DFT results

Crystal  Symmetry  Case  Theory  Remark  Isotropic HFCC for ¹³C [MHz]  ¹³C anisotropic hyperfine parameter b (A∥ = a + 2b) [MHz]
4H-SiC  -  beryllium-sulfur pair (Be_Si–S_C), 4H polytype, charge +1, spin 1/2, on the hexagonal site of Si and the quasi-cubic site of C, about C1 symmetry, nucleus: C with 3 Si at 1.87 Å and 1 Be at 2.08 Å, with the most spin  r²SCAN on HSE06 geometries  in a test radical the isotropic part was over 25% off the all-electron value  63.4  38.3
C  Fd-3m  Cd on C's site, charge 0, spin 1, about C3v symmetry, nucleus: C with 4 C at 1.51 to 1.55 Å, 2.28 Å from the atom with the most spin, mean of 3 alike  r²SCAN on HSE06 geometries  in a test radical the isotropic part was over 25% off the all-electron value  13.6  2.00